CH3CH(CH3)NCH2(a) → CH3CH(CH3)NCH(a) + H(a) on NiAl(110)-Al/Ni by r²SCAN+rVV10//rev-vdW-DF2 (remark: the same calculation in rev-vdW-DF2 missed its lab check) -> activation barrier from the adsorbed reactant 0.24 eV, energy of the transition state relative to the gas-phase reactant -1.16 eV
CH2NH2* → CH2* + NH2* on Si-terminated TaSi2(10-12) by r²SCAN+rVV10//rev-vdW-DF2 (remark: the same calculation in rev-vdW-DF2 missed its lab check) -> activation barrier from the adsorbed reactant 1.32 eV